| Formula | Space group | Case | Method | Remark | Quadrupole interaction constant eQV_zz/h for zirconium-91 [MHz] |
|---|---|---|---|---|---|
| monoclinic zirconium(IV) oxide | #14 | chlorine-on-oxygen substitution, charge +2, spin 1/2, on the O site with 3 Zr at a mean 2.09 Å, about C1 symmetry, nucleus: Zr with 6 O at 2.02 to 2.33 Å and 1 Cl at 2.45 Å, 2.33 Å from the atom with the most spin | DD-PBE0 on HSE06 geometries | this charge is never the stable one; the sign means little, as η is near 1 | 29.0 |